Simulation summary

Compound  Space group  Case  Theory  Remark  Result
Cu2ZnZrSe4  No. 121  -  PET-OMat-S (machine-learned potential)  -  V/N 23.6 A^3/atom
Sc5CSe4  No. 87  neutral vacancy on the Sc sublattice (6-fold site), 30-atom cell, from the pure elements  BEEF-vdW  doubtful: it includes the strain energy of another functional's geometry  formation energy E_f 1.63 eV
ordered Cu2SiTe1.5Se1.5  No. 1  -  PET-OMAD-S (machine-learned potential)  -  V/N 22.8 A^3/atom
Ru2IrO6  No. 164  -  GGA-PBEsol  -  lowest Γ-point phonon frequency excluding acoustic modes (imaginary reported as negative) 158.1 cm-1
BiSb3S8  No. 8  -  HSE06+D3  -  ΔH_mix relative to BiS2 (C2/m) and SbS2 (C2/m) 4.355 meV per atom
Ca2Pd6Si  No. 166  -  PET-OMat-S (machine-learned potential)  doubtful; without LO-TO splitting  highest-frequency Γ mode without LO–TO splitting 382 cm-1
ErPdAsP  No. 129  -  GGA-PBEsol  -  cell length a 3.889 Å; length of lattice vector c 9.464 Å; D_calc 8.806 g cm⁻³; average nearest-neighbor distance 2.647 Å; shortest interatomic contact 2.459 Å
InAl3N3As  No. 6  Te incorporated on the As sublattice, 1 in 4  mTASK  -  density of states N(E) averaged over approximately EF ± 0.4 eV 0.079 states/eV per atom
Mg2Th  No. 227  neutral antisite Mg on the Th sublattice, 24-atom cell  GGA-PBEsol  -  density of states N(E) averaged over approximately EF ± 0.4 eV 0.939 states/eV per atom
Hf2RuZn  No. 123  -  GGA-PBEsol  -  lowest Γ-point phonon frequency excluding acoustic modes (imaginary reported as negative) 88.88 cm-1
Li2AgAsSe2S2  No. 42  -  DD-RSH-CAM  -  computed electronic band gap 2.21 eV
WV2O6  P42/mnm  (100) surface, 9.3 Å film  r²SCAN  doubtful: the run may have ended in a false, metastable or unconverged electronic or spin state  vacuum work function 5.49 eV
Y5RuAg4 (110) surface  No. 123  9.9 Å film  HSE  -  density of states N(E) averaged over approximately EF ± 0.2 eV 0.671 states/eV per atom
Zr6AlTe2  No. 157  Se incorporated on the Te sublattice, 1 in 6  r²SCAN+SOC  -  substitutional energy -0.49 eV
Ca2TiO4  Fddd  neutral Ca interstitial, 28-atom cell, from the pure elements  GGA-PBEsol  -  formation energy E_f 2.91 eV
NbFeNi2  I4/mmm  V substituting for Nb, 1 in 9  r²SCAN  doubtful  density of states N(E) averaged over approximately EF ± 0.4 eV 0.648 states/eV per atom; near-EF spin polarization -42.82 %; total spin moment per cell 19.51 μB; maximum local spin moment 2.633 μB
InGaAlP3  No. 6  Sb incorporated on the Ga sublattice (site 1 of 2), 1 in 4  vdW-DF-C09  doubtful: it includes the strain energy of another functional's geometry  substitutional energy 2.44 eV
Hf2Ir5Pt  No. 55  neutral H in an interstitial position, 32-atom cell  r²SCAN+SOC  -  density of states N(E) averaged over approximately EF ± 0.4 eV 0.510 states/eV per atom
LiBaP (11-20) surface  No. 194  9.0 Å film  MACE-MPA-0 (machine-learned potential)  -  surface formation energy 0.69 J/m²
Fe2Co3Ni3  No. 2  -  optPBE-vdW  -  density of states N(E) averaged over approximately EF ± 0.4 eV 1.229 states/eV per atom; near-EF spin polarization -42.64 %; maximum local spin moment 2.303 μB
TiMoC2 (10-10) surface  No. 166  4.4 Å film  BEEF-vdW  -  vacuum work function 4.57 eV
L12 AuCu3  Pm-3m  Ni substituting for Au, 1 in 8  r²SCAN+rVV10  doubtful  substitutional energy 0.28 eV
Mg3Zn8Ga  Cm  neutral B interstitial, 36-atom cell, from the pure elements  PET-MAD-S 1.6 (machine-learned potential)  -  formation energy E_f 1.57 eV
Ti4GeN2  No. 63  Pb incorporated on the Ti sublattice (14-fold site), 1 in 24  HSE  -  substitutional energy 5.51 eV